Within HSE12s, RbFeI3 [No. 194] (↑↓↑↓ spin order) is found to have a highest spin magnetic moment among all atomic sites of 3.638 μ_B.
Within HSE06 hybrid DFT, Mg3ZnV2O8 [No. 166] (-2.4% uniaxial strain parallel to [0001]) is found to have a highest spin magnetic moment among all atomic sites of 1.091 μ_B.
Within HSE12s, MgHgMn2Te4 [No. 160] (remark: not the ground state) is found to have a highest spin magnetic moment among all atomic sites of 4.767 μ_B.
Mg3MnO4 [No. 47] (+1.6% equibiaxial strain in (010)) was studied in SCAN+rVV10, where its highest spin magnetic moment among all atomic sites equals 4.457 μ_B.